orthorhombic Eu2TiO5, for T = 600 K
functional: r²SCAN
frequency below which heat is carried in 100 nm grains (50%): 66 cm-1
frequency below which heat is carried in 100 nm grains (90%): 290 cm-1

La6WO12 in R-3, for T = 600 K
functional: r²SCAN
frequency below which heat is carried in 100 nm grains (50%): 55 cm-1
frequency below which heat is carried in 100 nm grains (90%): 166 cm-1